Computed values

We ran PBEsol on a (0 0 1) slab of B1 yttrium arsenide (14.6 Å slab) and found that its surface energy is 0.77 J/m2.
We ran PBEsol on a neutral Sn-on-Ge antisite defect in Ge$_{3}$N$_{8}$Sn$_{3}$ (R$\bar{3}$m, rhombohedral) (28-site supercell) and found that its mean outward shift of the defect site's first shell of neighbours is 0.099 Å and its largest shift of a host atom is 0.114 Å.
When Al-site Mg (site 1 of 2) in ScGaAl$_{2}$N$_{4}$ (scandium gallium aluminum nitride) (P3m1, trigonal) (substituted fraction x = 1/8) is calculated with PBEsol, the lattice constant a is 3.241 Å, the lattice constant c is 10.34 Å, the mean distance from the doped site to its 4 nearest neighbours is 2.065 Å and the change in volume per atom is 1.326 %.
When PtS$_{2}$SeSnTe (Pm, monoclinic) is calculated with PBE+D3(BJ), the volume is 22.4 Å³/atom.
When the Li-Au compound Li$_{2}$Au$_{5}$ (C2/m, monoclinic) is calculated with PBE+rVV10L, the density of states within about 0.2 eV of the Fermi level is 0.280 states/eV per atom.
We ran PBE on O-site P in infinite-layer FeO$_{2}$Sr (25% P substitution) and found that its density of states within about 0.4 eV of the Fermi level is 0.531 states/eV per atom, its spin polarisation near the Fermi level is -35.32 %, its net spin moment of the cell is 5.656 μB and its largest spin moment on one atom is 2.547 μB.
When a neutral Ag-on-Mg antisite defect in magnesium silver antimonide (MgAgSb) (I$\bar{4}$m2, tetragonal) ((001) biaxial strain ε = +1.2%, 24-atom cell, relative to the pure elements) is calculated with TPSS (remark: doubtful: it includes the strain energy of another functional's geometry), the formation energy is 0.93 eV.
When a (1 0 0) slab of SrCu$_{2}$Sb$_{2}$ (strontium copper antimonide) (P4/nmm, tetragonal) (4.5 Å slab) is calculated with r²SCAN+D4 (remark: doubtful: it includes the strain energy of another functional's geometry), the surface energy is 0.70 J/m2.
We ran LAK on a freestanding sheet of paralaurionite (ClHOPb) (2L) and found that its calculated band gap is 3.61 eV.
When a (0 1 0) slab of In$_{3}$GaAlP$_{5}$ (indium gallium aluminum phosphide) (Imm2, orthorhombic) (4.0 Å slab) is calculated with PBEsol, the electron affinity is 3.80 eV.
When In (I4/mmm) is calculated with PET-OMAD-S (machine-learned potential) (remark: doubtful), the elastic constant C44 is 13.24 GPa, the Poisson's ratio (Hill average) is 0.436, the longitudinal speed of sound in a polycrystal is 2.574 km/s, the transverse speed of sound in a polycrystal is 0.865 km/s and the elastic Debye temperature is 99.42 K. In the lab, it shows a C44 of 6.6 GPa (tetragonal), a Poisson's ratio of 0.45 (298 K), a longitudinal speed of sound of 2460 m/s (A6 (tetragonal)), a transverse speed of sound of 0.71 km/s (A6 (tetragonal)) and a Debye temperature of 108 K.
We ran PBEsol on a neutral Al-on-Ru antisite defect in TiSi2-type Al$_{2}$Ru (24-site supercell) and found that its mean outward shift of the defect site's first shell of neighbours is 0.043 Å and its largest shift of a host atom is 0.056 Å.